Computed values

transition-state theory on ωB97M-V//r2SCAN+rVV10 run on methylated amorphous SiO2 (a model of SiOCH), with 2.8 Si-CH3 and 1.4 OH per nm², reaction O-H* + Ru(tmm)(CO)3 → O-Ru(CO)3(tmm·H)* (Ru(tmm)(CO)3 = tricarbonyl(trimethylenemethane)ruthenium) at a full inhibitor layer of pivalic acid (bound by tBuCOOH + OH* → C5H9O2* + H2O; 0.7 per nm²), 1.45 nm² cell, gas at 10 Pa (remark: not checked against measurements; one patch of a glass that a learned potential made; the slab may have a lower form; with estimated vibrations) finished: Arrhenius activation energy referenced to the adsorbed state at 250 °C = 1.63 eV, log10 of the surface reaction rate constant relative to the adsorbed state, k in s⁻¹, T = 250 °C = -2.6, common logarithm of the rate coefficient for the reverse process (per second) at 250 °C = 1.1, log10 of the forward rate per site in s⁻¹ at 250 °C, ignoring the reverse reaction = -11.5
transition-state theory on ωB97M-V//r2SCAN+rVV10 run on amorphous Si₃N₄ with surface densities of 4.3 NH₂ and 4.3 NH per nm², reaction N-H* + HfCp(NMe2)3 → N-Hf(C5H5)(NMe2)2* + HNMe2 (HfCp(NMe2)3 = (cyclopentadienyl)tris(dimethylamido)hafnium) at a full inhibitor layer of trichloro(propyl)silane (bound by Si(nPr)Cl3 + H* → SiC3H7Cl2* + HCl; 2.6 per nm²), 1.16 nm² cell, gas at 10 Pa (remark: not checked against measurements; from a constrained structure, not a true saddle; its edge-sharing tetrahedra may be unusually reactive; one patch of a glass that a learned potential made; the slab has a lower form; with estimated vibrations) finished: Arrhenius activation energy referenced to the adsorbed state at 250 °C = 3.14 eV, log10 of the surface reaction rate constant relative to the adsorbed state, k in s⁻¹, T = 250 °C = -19.3, lg of the reactive collision probability at the surface at 250 °C = -30.4